We ran RPBE on Ti diffusion along the Σ11 (113)[1-10] symmetric tilt grain boundary in bcc Mo (remark: the same calculation in r2SCAN missed its lab check) and found that its Ti interstitial(cy) migration barrier along [1-10] is 1.34 eV and its Ti interstitial(cy) migration barrier along [33-2] is 1.57 eV.